{"compound": "Rb2EuCdBi2", "space_group": "P-4m2", "method": "r2SCAN+rVV10", "volume [Å3/atom]": 39}
{"compound": "Ba3BiPu2O9", "space_group": "Cm", "method": "r2SCAN+U", "volume [Å3/atom]": 17}
{"compound": "InSnBi2", "space_group": "Fm-3m", "method": "r2SCAN+rVV10", "volume [Å3/atom]": 29}
{"compound": "B₄Mg₂Rh₅", "space_group": "Fmmm, No. 69", "method": "r2SCAN meta-GGA", "volume [Å3/atom]": 13}
{"compound": "Al₂C", "space_group": "P3̄m1, No. 164", "method": "r2SCAN meta-GGA", "volume [Å3/atom]": 12}
{"compound": "Ir₂Pt", "space_group": "Immm, No. 71", "method": "r2SCAN meta-GGA", "volume [Å3/atom]": 15}
{"compound": "La2Pd6As3", "space_group": "P-62m", "method": "r2SCAN meta-GGA", "volume [Å3/atom]": 19}
{"compound": "Ti2TeSe", "space_group": "P21/c", "method": "r2SCAN meta-GGA", "volume [Å3/atom]": 20}